{"compound": "Zn2Ge2AsP3", "space_group": "C2", "system": "at 1.5 GPa", "method": "r²SCAN", "a-axis lattice constant [Å]": 12.07, "cell length b [Å]": 5.459, "cell parameter along the c axis [Å]": 5.478, "density ρ [g/cm3]": 4.574, "mean distance to the closest neighbouring atom [Å]": 2.338, "smallest first-neighbour distance of arsenic [Å]": 2.408}
{"compound": "Pt2NiCu3", "space_group": "Cm", "system": "-2% biaxial strain in the (001) plane", "method": "GGA-PBEsol", "a-axis lattice constant [Å]": 13.00, "cell length b [Å]": 2.613, "cell parameter along the c axis [Å]": 4.490, "density ρ [g/cm3]": 14.49, "mean distance to the closest neighbouring atom [Å]": 2.494, "smallest first-neighbour distance of nickel [Å]": 2.465}